{"compound": "GaSe homobilayer, both layers in the same orientation, stacked AbbA AbbA", "system": "under a vertical pressure of 8 GPa, sites lettered from the bottom, anions in capitals", "method": "r²SCAN+rVV10", "remark": "not checked against measurements", "ΔH vs. AbbA BccB stacking (energy at zero pressure) [meV per unit cell]": 446.80, "vertical distance between the nearest atomic planes of adjacent layers [Å]": 3.263}
{"compound": "parallel bilayer of GaS with its upper layer shifted 5/12 of the cell's long diagonal from AbbA AbbA stacking", "system": "under a vertical pressure of 1 GPa, sites lettered from the bottom, anions in capitals, AbbA BccB is at 1/3", "method": "r²SCAN+rVV10", "remark": "not checked against measurements", "ΔH vs. AbbA BccB stacking (energy at zero pressure) [meV per unit cell]": 11.56, "vertical distance between the nearest atomic planes of adjacent layers [Å]": 3.082, "out-of-plane potential difference (top minus bottom, in vacuum) [mV]": -10.5}